{"compound": "Sc5Se4S2", "space_group": "C2/m", "method": "r²SCAN", "incompressibility [GPa]": 77}
{"compound": "Al3SiS6", "space_group": "P-6", "system": "(11-21) surface", "method": "r²SCAN", "remark": "perhaps lowered by a distortion", "surface energy [J m-2]": 0.46}
{"compound": "tetragonal Au₆CdY₂", "space_group": "I4/mmm", "method": "r²SCAN", "current spin polarisation (positive for majority spin) [%]": 0.00, "minimum plasma frequency over all directions [eV]": 5.03, "largest plasma energy ħω_p along any direction [eV]": 5.32, "ρ × λ [10⁻¹⁶ Ω m²]": 15.6, "ρ0λ along the optimal transport axis [10⁻¹⁶ Ω m²]": 15.5, "ρ0λ along the worst transport axis [10⁻¹⁶ Ω m²]": 16.0}
{"compound": "rhombohedral B₆O₁₂W", "space_group": "R3̄", "method": "r²SCAN", "E_f [eV/atom]": -2.42}
{"compound": "trigonal Al₄GeP₄S", "space_group": "P3m1", "method": "HSE06+D3", "calculated bandgap energy [eV]": 0.52}
{"compound": "cubic OsSiTi₆", "space_group": "Pm3̄", "method": "r²SCAN", "E_f [eV/atom]": -0.40}
{"compound": "tetragonal Be₂GeP₄Sn", "space_group": "I4̄2m", "method": "r²SCAN", "incompressibility [GPa]": 86}
{"compound": "tetragonal GaIn₆", "space_group": "P4/mmm", "method": "r²SCAN, for the best-conducting or the mean polarisation", "lowest plasmon energy for the most conductive or the average polarisation [eV]": 11.32}